First-principles data

| Crystal | Case | Theory | Result |
|---|---|---|---|
| cubic zinc-blende AlN with 12.5% of the cations substituted by Li and 25% by Si | unstressed, disorder represented by a single Al30Si12Li6N48 quasirandom cell | r2SCAN+rVV10 | Bader charge of Al (average) 2.49 e; Bader charge of Li (average) 0.87 e; Bader charge of Si (average) 3.14 e; Bader charge of N (average) -2.45 e |
| polar orthorhombic (Pca21) Hf0.5Zr0.5O2 with Al on 6.25% of the cation sites and F on 3.12% of the anion sites | stress-free, one quasi-random Hf15Zr15Al2O62F2 cell | r2SCAN+rVV10 | Bader charge of Al (average) 2.60 e; Bader charge of Hf (average) 2.73 e; Bader charge of Zr (average) 2.69 e; Bader charge of O (average) -1.37 e; Bader charge of F (average) -0.87 e |
| layered hexagonal (held flat) AlN with Be on 25% of the cation sites and Ge on 25% of the cation sites | stress-free, one quasi-random Al24Be12Ge12N48 cell | r2SCAN+rVV10 | Bader charge of Al (average) 2.52 e; Bader charge of Be (average) 1.74 e; Bader charge of Ge (average) 2.12 e; Bader charge of N (average) -2.23 e |